Computed values

Ag₁₀InSn in C2/m was studied in r²SCAN, where its min. optical phonon freq. at Γ (imag. as negative) equals 50.41 cm⁻¹.
Ni₃InSn₂ in P6/mmm (+3% biaxial strain parallel to (0001), zero out-of-plane strain) was studied in SG4, where its min. optical phonon freq. at Γ (imag. as negative) equals 83.35 cm⁻¹.